Computed values

| formula | space group | system | method | remark | result |
|---|---|---|---|---|---|
| KGaGeSe2S2 | C2 | - | PET-OMAD-S+D3(BJ) (machine-learned potential) | - | V/N 25 Å³/atom |
| HfNbBN | R3m | - | LDA | doubtful: it includes the strain energy of another functional's geometry | heat of formation -1.2 eV per atom |
| NbPdSi | P-62m | - | LDA | doubtful: it includes the strain energy of another functional's geometry | heat of formation -0.7 eV per atom |
| IrRhHgGa | F-43m | - | MS2 | doubtful: it includes the strain energy of another functional's geometry | heat of formation -0.1 eV per atom |
| Y4Hf3ZrAs4 | C2/m | - | optB88-vdW | - | DOS near EF (about ±0.4 eV) 0.855 states/eV per atom |
| CdHg2SeTe2 | P3m1 | - | r2SCAN | without LO-TO splitting | highest Γ-point phonon frequency 164 cm^-1 |
| Ta4Nb3 | I4/mmm | - | r2SCAN | - | DOS near EF (about ±0.2 eV) 1.393 states/eV per atom |
| Pb4CdTe5 | R-3m | - | PBEsol | - | compression modulus 47 GPa |
| Ba2SrV2O8 | R-3m | - | revTPSS | - | heat of formation -2.8 eV per atom |
| Nb4C3N | P4/mmm | - | HSE06 | - | theoretical E_gap 0.0 eV |
| NiInSn | I4/mmm | - | HSE06 | - | theoretical E_gap 0.0 eV |
| Rh2ZnIn | P4/mmm | +2% biaxial strain in the (110) plane, other dimensions held | LDA | - | DOS near EF (about ±0.2 eV) 0.352 states/eV per atom; Fermi velocity averaged over the Fermi surface 5.678 10⁵ m/s |